With r2SCAN, we obtain for the point defect S(As) in zinc-blende gallium monoarsenide a Bader charge on S for defect charge state q = +1 of -0.94 e.
Calculations on the point defect S(N) in YAl3N4 (Cm) (chemically ordered alloy, 2a site, 4 Al neighbors, mean bond length 2.02 Å) with r2SCAN yield a Bader charge on S for defect charge state q = +1 of -1.68 e.
Calculations on the point defect S(O) in sinoite (disilicon dinitride oxide) with r2SCAN yield a Bader charge on S for defect charge state q = 0 of -1.48 e and a Bader charge on S for defect charge state q = -2 of -1.44 e.
Calculations on S on Ge's site in diamond-cubic Ge (Fd-3m) with r2SCAN yield a Bader charge on S for defect charge state q = +2 of -0.75 e, a Bader charge on S for defect charge state q = +1 of -0.73 e and a Bader charge on S for defect charge state q = 0 of -0.71 e.